First-principles data

AuGa (2 1 0) [Pnma] by r2SCAN → surface energy 0.85 J/m²